* OH-terminated AlN(0001) with H₂O replacing OH on one in four of the top Al atoms, Si atom (bonded to 4 Cl, and to O of the surface) of intact adsorbed SiCl4, coverage 1.00 per nm²: r2SCAN+rVV10 (remark: the slab has an unscreened polarization field; the surface is metastable, as it has a lower form; partly dissociated, with a bond stretched by over 18%; a bond of the surface opens) shortest bond length Si-Cl 2.09 Å, longest bond length Si-Cl 2.39 Å, bond length Si-O (to the surface) 1.61 Å, height above the adsorbate-free surface's top heavy atom 1.8 Å